formula, space group, system, method, result, experiment
AlGa₄As₅, "Cm, monoclinic", -2% uniaxial strain parallel to [010], GGA-PBE, harmonic mean of the directional hole effective masses 0.076 m0; energy relative to the unstrained structure 3.180 meV per atom; longitudinal stress in uniaxial tension (+) or compression (−) -2.152 GPa, -
SiGe, I-4m2, -, GGA-PBEsol, theoretical smallest valence-to-conduction band gap at the same k-point 0.472 eV, -
WMoS₄, "P3̄m1, trigonal", using the MoWSe₄ cell parameters, rev-vdW-DF2, theoretical smallest valence-to-conduction band gap at the same k-point 1.083 eV, "unstrained Mo0.5W0.5S2 (alloy, P63/mmc): smallest direct gap 1.86 eV (300 K, A exciton transition energy, exciton binding not added)"
barium metal, "I4/mmm, tetragonal", -, r²SCAN, electronic DOS in a window of about ±0.4 eV centered on the Fermi energy 1.410 states/eV per atom; shear modulus (VRH average) 6.16 GPa; Hill-averaged Young's modulus 14.84 GPa; energy relative to bcc -4.46 meV per atom; polycrystalline Poisson's ratio ν (Hill average) 0.206, "Ba (A2, Im-3m): Poisson's ratio 0.28 (298 K); Ba (bcc, Im-3m): shear modulus 4.9 GPa, Young's modulus 12.65 GPa"
Zn4S3Se, P3m1, -2% biaxial strain in the (0001) plane, PET-OMat-S (machine-learned potential), V/N 20 Å³ per atom, -
CuPt-ordered In₂PAs, -, -0.5% uniaxial strain parallel to [0001], GGA-PBE, a 4.288 angstrom; cell length c 20.91 angstrom; ρ 5.019 g/cm^3; mean nearest-neighbour (NN) spacing 2.599 angstrom; min. P–1NN distance 2.574 angstrom; longest P–neighbour distance in the first coordination sphere 2.605 angstrom, -
Zn₃SSe₂, "I4̄m2, tetragonal", -3% uniaxial strain parallel to [001], r²SCAN, energy relative to the unstrained structure 3.383 meV per atom; longitudinal stress in uniaxial tension (+) or compression (−) -1.527 GPa, -
Nb₄S₃Se₅, "P3m1, trigonal", under biaxial strain of +1.5% in the (0001) plane, PBE+D3(BJ), V/N 20 Å³ per atom, -